Calculated properties

formula, case, functional, remark, result
gas-phase reaction Ir(Me-amd)(cod) → Ir(Me-amd) + cod, "Me-amd: N,N'-dimethylacetamidinato, cod: 1,5-cyclooctadiene", PBE0-D3(BJ), not checked against measurements, bond strength as the dissociation enthalpy at T = 298 K 485.2 kJ mol⁻¹; molar reaction entropy Δ_rS_m at 298 K and 1 bar 215 J/(mol K)
gas-phase reaction BEt2 → BEt + Et, -, CCSD(T)//PBE0-D3(BJ), not checked against measurements, bond strength as the dissociation enthalpy at T = 298 K 290.6 kJ mol⁻¹
gas-phase reaction Ge(NHtBu)4 → Ge(NHtBu)3 + NHtBu, -, ωB97M-V//PBE0-D3(BJ), not checked against measurements, bond strength as the dissociation enthalpy at T = 298 K 321.0 kJ mol⁻¹; ΔG_rxn at 298 K and 1 bar 259 kJ mol⁻¹; ΔG_rxn at 500 K and 1 bar 215 kJ mol⁻¹; ΔG_rxn at 700 K and 1 bar 171 kJ mol⁻¹
the gas-phase reaction B(CF3)Cl2 → BCl2 + CF3, -, ωB97M(2)//PBE0-D3(BJ), not checked against measurements, bond strength as the dissociation enthalpy at T = 298 K 423.4 kJ mol⁻¹
the gas-phase reaction HfCp2I2 → HfCp2I + I, -, CCSD(T)//PBE0-D3(BJ), not checked against measurements, bond strength as the dissociation enthalpy at T = 298 K 310.2 kJ mol⁻¹
gas-phase reaction ZrCl3(OiPr) → ZrCl2(OiPr) + Cl, -, r2SCAN-D4//PBE0-D3(BJ), not checked against measurements, bond strength as the dissociation enthalpy at T = 298 K 490.1 kJ mol⁻¹
gas-phase reaction Ti(iPr)(OMe)3 → Ti(OMe)3 + iPr, -, ωB97M(2)//PBE0-D3(BJ), -, bond strength as the dissociation enthalpy at T = 298 K 213.9 kJ mol⁻¹
gas-phase reaction Rh(dmap)3 → Rh(dmap)2 + dmap, dmap: 1-dimethylamino-2-propoxo, r2SCAN-D4//PBE0-D3(BJ), not checked against measurements, bond strength as the dissociation enthalpy at T = 298 K 176.3 kJ mol⁻¹
gas-phase reaction GaEt3 → GaEt2 + Et, -, CCSD(T)//PBE0-D3(BJ), not checked against measurements, bond strength as the dissociation enthalpy at T = 298 K 298.2 kJ mol⁻¹
gas-phase reaction CH2Br2 → CH2Br + Br, -, ωB97M-V//PBE0-D3(BJ), -, bond strength as the dissociation enthalpy at T = 298 K 264.1 kJ mol⁻¹; ΔG_rxn at 298 K and 1 bar 222 kJ mol⁻¹; ΔG_rxn at 500 K and 1 bar 192 kJ mol⁻¹; ΔG_rxn at 700 K and 1 bar 163 kJ mol⁻¹
gas-phase reaction TeCl(NH2) → TeCl + NH2, -, ωB97M-V//PBE0-D3(BJ), not checked against measurements; spin-orbit coupling is treated only roughly, bond strength as the dissociation enthalpy at T = 298 K 232.1 kJ mol⁻¹; ΔG_rxn at 298 K and 1 bar 190 kJ mol⁻¹; ΔG_rxn at 500 K and 1 bar 161 kJ mol⁻¹; ΔG_rxn at 700 K and 1 bar 133 kJ mol⁻¹
gas-phase reaction MoO(NEtMe)4 → MoO(NEtMe)3 + NEtMe, -, PBE0-D3(BJ), not checked against measurements, bond strength as the dissociation enthalpy at T = 298 K 138.4 kJ mol⁻¹; molar reaction entropy Δ_rS_m at 298 K and 1 bar 238 J/(mol K)
gas-phase reaction Sn(OH)3 → Sn(OH)2 + OH, -, PBE0-D3(BJ), not checked against measurements, bond strength as the dissociation enthalpy at T = 298 K 176.3 kJ mol⁻¹; molar reaction entropy Δ_rS_m at 298 K and 1 bar 120 J/(mol K)
gas-phase reaction MoO2Cl2(thf) → MoO2Cl2 + THF, thf: tetrahydrofuran, ωB97M(2)//PBE0-D3(BJ), this method missed its lab check, bond strength as the dissociation enthalpy at T = 298 K 58.2 kJ mol⁻¹
gas-phase reaction Si(NMe2)3(NEtMe) → Si(NMe2)3 + NEtMe, -, PBE0-D3(BJ), not checked against measurements, bond strength as the dissociation enthalpy at T = 298 K 390.1 kJ mol⁻¹; molar reaction entropy Δ_rS_m at 298 K and 1 bar 228 J/(mol K)
the gas-phase reaction ZnEt2(SMe2) → ZnEt2 + Me2S, -, ωB97M(2)//PBE0-D3(BJ), not checked against measurements, bond strength as the dissociation enthalpy at T = 298 K 28.8 kJ mol⁻¹
gas-phase reaction SiCl3(NC4H8) → SiCl3 + NC4H8, NC4H8: pyrrolidino, r2SCAN-D4//PBE0-D3(BJ), not checked against measurements, bond strength as the dissociation enthalpy at T = 298 K 363.2 kJ mol⁻¹
gas-phase reaction InH2(iPr) → InH2 + iPr, -, PBE0-D3(BJ), not checked against measurements, bond strength as the dissociation enthalpy at T = 298 K 213.4 kJ mol⁻¹; molar reaction entropy Δ_rS_m at 298 K and 1 bar 164 J/(mol K)
gas-phase reaction Si(NHEt)(NMe2)3 → Si(NMe2)3 + NHEt, -, ωB97M(2)//PBE0-D3(BJ), not checked against measurements, bond strength as the dissociation enthalpy at T = 298 K 444.6 kJ mol⁻¹
gas-phase reaction GeH3(iBu) → GeH3 + iBu, -, ωB97M-V//PBE0-D3(BJ), -, bond strength as the dissociation enthalpy at T = 298 K 311.7 kJ mol⁻¹; ΔG_rxn at 298 K and 1 bar 261 kJ mol⁻¹; ΔG_rxn at 500 K and 1 bar 225 kJ mol⁻¹; ΔG_rxn at 700 K and 1 bar 189 kJ mol⁻¹
the gas-phase reaction W(CO)5(PEt3) → W(CO)4(PEt3) + CO, -, CCSD(T)//PBE0-D3(BJ), -, bond strength as the dissociation enthalpy at T = 298 K 179.3 kJ mol⁻¹
gas-phase reaction Rh(MeCp)(chd) → Rh(chd) + MeCp, "chd: 1,3-cyclohexadiene", r2SCAN-D4//PBE0-D3(BJ), not checked against measurements; a structure keeps a stray imaginary mode, bond strength as the dissociation enthalpy at T = 298 K 436.6 kJ mol⁻¹
gas-phase reaction AlMe2(GeH3) → AlMe2 + GeH3, -, PBE0-D3(BJ), not checked against measurements, bond strength as the dissociation enthalpy at T = 298 K 281.4 kJ mol⁻¹; molar reaction entropy Δ_rS_m at 298 K and 1 bar 130 J/(mol K)
the gas-phase reaction InBr3(C2H4) → InBr3 + C2H4, -, CCSD(T)//PBE0-D3(BJ), -, bond strength as the dissociation enthalpy at T = 298 K 47.1 kJ mol⁻¹
gas-phase reaction La(dmae)3 → La(dmae)2 + dmae, dmae: 2-dimethylaminoethoxo, ωB97M(2)//PBE0-D3(BJ), not checked against measurements; the functionals disagree widely, bond strength as the dissociation enthalpy at T = 298 K 518.1 kJ mol⁻¹
gas-phase reaction TaF5(OMe2) → TaF5 + Me2O, -, CCSD(T)//PBE0-D3(BJ), not checked against measurements, bond strength as the dissociation enthalpy at T = 298 K 113.9 kJ mol⁻¹
gas-phase reaction ScCp2(OEt) → ScCp2 + OEt, -, ωB97M(2)//PBE0-D3(BJ), not checked against measurements, bond strength as the dissociation enthalpy at T = 298 K 451.5 kJ mol⁻¹
gas-phase reaction Rh(C5Me5)(chd) → Rh(chd) + C5Me5, "chd: 1,3-cyclohexadiene", PBE0-D3(BJ), not checked against measurements; a structure keeps a stray imaginary mode, bond strength as the dissociation enthalpy at T = 298 K 426.7 kJ mol⁻¹; molar reaction entropy Δ_rS_m at 298 K and 1 bar 234 J/(mol K)
gas-phase reaction AlEt3(NH2Me) → AlEt3 + MeNH2, -, r2SCAN-D4//PBE0-D3(BJ), this method missed its lab check, bond strength as the dissociation enthalpy at T = 298 K 115.5 kJ mol⁻¹
gas-phase reaction GeMe3(NMe2) → GeMe2(NMe2) + Me, -, ωB97M-V//PBE0-D3(BJ), -, bond strength as the dissociation enthalpy at T = 298 K 322.6 kJ mol⁻¹; ΔG_rxn at 298 K and 1 bar 274 kJ mol⁻¹; ΔG_rxn at 500 K and 1 bar 241 kJ mol⁻¹; ΔG_rxn at 700 K and 1 bar 208 kJ mol⁻¹
gas-phase reaction CuCl(PF3) → CuCl + PF3, -, r2SCAN-D4//PBE0-D3(BJ), this method missed its lab check, bond strength as the dissociation enthalpy at T = 298 K 191.3 kJ mol⁻¹
gas-phase reaction SeI → Se + I, -, CCSD(T)//PBE0-D3(BJ), spin-orbit coupling is treated only roughly, bond strength as the dissociation enthalpy at T = 298 K 182.6 kJ mol⁻¹